{"formula": "reaction MoH2Cp2* → MoH2(cyclo[CCHCHCHCH])(Cp)* + H* on Mo(321) precovered with 10.8 NH per nm²", "case": "1.67 nm² of surface per periodic cell", "xc": "RPBE//rev-vdW-DF2", "energy of the transition state relative to the gas-phase reactant [eV]": 3.19}
{"formula": "reaction Ru(C2H5)Cp(CO)2* → RuCp(CO)2* + C2H5* on Ru(10-15) precovered with 4.1 C2H5 per nm²", "case": "1.69 nm² of surface per periodic cell", "xc": "RPBE//rev-vdW-DF2", "remark": "any barrier to entering the layer is left out", "energy of the transition state relative to the gas-phase reactant [eV]": 1.80}
{"formula": "the reaction HI* → H* + I* on Al/Co-terminated CoAl(110) precovered with 3.3 I per nm²", "case": "0.91 nm² cell", "xc": "RPBE//rev-vdW-DF2", "remark": "any barrier to entering the layer is left out; the saddle is mainly another motion than the bond's breaking", "energy of the transition state relative to the gas-phase reactant [eV]": -0.11}
{"formula": "the reaction Rh(acac)3* → Rh(acac)2* + acac* on Rh(111) precovered with 23.5 B per nm²", "case": "1.57 nm² cell, acac: acetylacetonate", "xc": "RPBE//rev-vdW-DF2", "remark": "the layer has a lower arrangement that the search missed; the surface itself rearranges; the search may have missed a lower arrangement of the layer; DFT didn't follow the whole path", "energy of the transition state relative to the gas-phase reactant [eV]": 1.78}
{"formula": "the reaction Co(tmeda)Cl2* → Co(CH3N(CH2)CH2CH2N(CH3)CH3)Cl2* + H* on Co/Si-terminated CoSi(100) precovered with 10.2 H per nm²", "case": "1.56 nm² cell, tmeda: tetramethylethylenediamine", "xc": "RPBE//rev-vdW-DF2", "energy of the transition state relative to the gas-phase reactant [eV]": 3.15}
{"formula": "reaction Ir(C2H4)2(Cp)* → Ir(C2H4)(Cp)* + C2H4* on Ir(211) precovered with 1.6 (Cp) per nm²", "case": "1.82 nm² of surface per periodic cell", "xc": "optB88-vdW//rev-vdW-DF2", "remark": "the same calculation in rev-vdW-DF2 missed its lab check on clean surfaces' barriers", "energy of the transition state relative to the gas-phase reactant [eV]": -2.25}
{"formula": "reaction AlH(CH3)2* → Al(CH3)2* + H* on Al-terminated γ-TiAl(110) precovered with 7.3 Br per nm²", "case": "1.37 nm² of surface per periodic cell", "xc": "optB88-vdW//rev-vdW-DF2", "remark": "the same calculation in rev-vdW-DF2 missed its lab check on clean surfaces' barriers; the layer has a lower arrangement that the search missed; the barrier may be too high, as the path starts above the reactants' lowest state; the saddle has no imaginary mode on a rigid slab; the surface itself rearranges; may include a further rebuilding of the surface; any barrier to entering the layer is left out", "energy of the transition state relative to the gas-phase reactant [eV]": -0.51}
{"formula": "surface reaction Co(CO)3(NO)(a) → Co(CO)3(a) + NO(a) on Si-terminated CoSi2(111) with N preadsorbed at 5.4 atoms nm⁻²", "case": "1.12 nm² of surface per periodic cell", "xc": "r2SCAN+rVV10//rev-vdW-DF2", "remark": "the same calculation in rev-vdW-DF2 missed its lab check on clean surfaces' barriers; the layer has a lower arrangement that the search missed; the barrier may be too high, as the path starts above the reactants' lowest state; the saddle has no imaginary mode on a rigid slab; the surface itself rearranges; the layer rearranges into a higher form than its reference, and a lower one may exist; may include a further rebuilding of the surface; the layer is metastable", "energy of the transition state relative to the gas-phase reactant [eV]": -1.42}
{"formula": "reaction Ti(N(CH3)2)2Cl2* → Ti(N(CH3)2)Cl2* + N(CH3)2* on Si-terminated C54-TiSi2(111) precovered with 5.1 I per nm²", "case": "1.36 nm² of surface per periodic cell", "xc": "r2SCAN+rVV10//rev-vdW-DF2", "remark": "the same calculation in rev-vdW-DF2 missed its lab check on clean surfaces' barriers; the surface itself rearranges; any barrier to entering the layer is left out; only an estimate, as no saddle converged", "energy of the transition state relative to the gas-phase reactant [eV]": 0.19}
{"formula": "the reaction SiH4* → SiH3* + H* on Si-terminated tetragonal MoSi2(112) precovered with 6.5 Br per nm²", "case": "1.24 nm² cell", "xc": "RPBE//rev-vdW-DF2", "remark": "the layer has a lower arrangement that the search missed; the surface itself rearranges; the layer rearranges into a higher form than its reference, and a lower one may exist", "energy of the transition state relative to the gas-phase reactant [eV]": 1.37, "energy of the transition state less that on the clean surface, both relative to the gas [eV]": 0.67}
{"formula": "SiCl4* dissociation into SiCl3* and Cl* on Si-terminated Mo3Si(110) with 16.3 preadsorbed O atoms per nm²", "case": "1.35 nm² of surface per periodic cell", "xc": "RPBE//rev-vdW-DF2", "remark": "the barrier may be too high, as the path starts above the reactants' lowest state; the surface itself rearranges; counts from the reactant's rearranged layer; the top may be too high, as its layer is in a higher form than the reactant's; the search may have missed a lower arrangement of the layer; may include a further rebuilding of the surface; the barrier may be too low, as DFT didn't follow the whole path; a lower path may have been missed", "energy of the transition state relative to the gas-phase reactant [eV]": 2.08}
{"formula": "Si2H6* → SiH3SiH2* + H* reaction on PF3-precovered (3.1 PF3/nm²) RuSi(110) of CsCl type with Ru/Si termination", "case": "0.97 nm² of surface per periodic cell", "xc": "RPBE//rev-vdW-DF2", "energy of the transition state relative to the gas-phase reactant [eV]": 0.09, "energy of the transition state less that on the clean surface, both relative to the gas [eV]": 1.29}